Q: What does r²SCAN give for ordered InAs0.75P0.25 (space group No. 215)?
A: The Frohlich coupling (hole) is 0.20 and the Frohlich coupling (electron) is 0.054.

Q: What does r²SCAN give for SmSF (space group No. 129)?
A: The vibrational free energy (50 K) is 40 meV/atom, the vibrational free energy (100 K) is 37 meV/atom, the vibrational free energy (200 K) is 23 meV/atom, the vibrational free energy (298 K) is -1 meV/atom, the vibrational free energy (600 K) is -116 meV/atom and the vibrational free energy (1000 K) is -327 meV/atom.

Task: estimate the r²SCAN result for ordered In0.5Ga1.5O3 (space group No. 8).
Answer: vibrational free energy (50 K) 68 meV/atom, vibrational free energy (100 K) 67 meV/atom, vibrational free energy (200 K) 57 meV/atom, vibrational free energy (298 K) 41 meV/atom, vibrational free energy (600 K) -45 meV/atom and vibrational free energy (1000 K) -214 meV/atom

Task: estimate the r2SCAN and HSE06 result for BaNp(PO4)2 (space group No. 15).
Answer: electronic permittivity 3.23, ionic permittivity 10.2, refractive index 1.80, birefringence 0.124, reflectance below the gap 0.081 and electronic polarisability 16.1 Å³ per formula unit